Simulation summary

HSE06+D3(BJ) gives triclinic C6H3F5O3Se (P-1) (at 1.5 gigapascals) a calculated energy gap of 4.73 eV.